compound  system  functional  remark  mean F-Ru ICOHP (added F bonded to 1 Ru) [eV]  mean F-Ru bond order ICOBI (added F bonded to 1 Ru)
initially bare Ru(0001), after adsorbing 11.9 F per nm²  0.76 nm² cell  r2SCAN+rVV10  from a provisional projection  -4.12  0.47